compound & functional & lattice constant a [Å] & lattice constant c [Å] & experiment \\
\hline
epsilon-dititanium nitride & r²SCAN & 4.944 & 3.028 & a = 4.945, c = 3.034 Å (rutile) \\